DFT results

Within r2SCAN, orthorhombic Fe5Co9NiSi5 (space group Imm2) is found to have a D_calc of 7.62 g/cm^3, an E_compound − E_competing phases of 27 meV per atom, an E_coh per atom of 5.08 eV atom⁻¹ and an electronic DOS g(E_F) of 0.48 per eV per atom.
rhombohedral Y2ReIr3(21-31) (space group R-3m) was studied in r2SCAN, where its WF equals 3.55 eV.
hexagonal TiTaPd6 (space group P63/mmc) was studied in r²SCAN, harmonic, where its r2SCAN-calculated lowest optical vibrational frequency at Γ (minus sign for imaginary modes) equals 56 cm-1, its r2SCAN frequency of the highest-lying Γ phonon before the LO-TO correction equals 235 cm-1, its r2SCAN minimum phonon frequency ω_min over cell-doubling modes (< 0 if imaginary) equals 40 cm-1, its r2SCAN imaginary soft-mode frequency (most negative value, 0 if none) equals 0 cm-1, its phonon cutoff frequency from r2SCAN equals 236 cm-1 and its ⟨ω_ph⟩ (r2SCAN) equals 147 cm-1.
monoclinic CuMg4O5(110) (space group C2/m) was studied in r²SCAN+U (remark: may be polar), where its surface energy equals 1.27 J/m^2.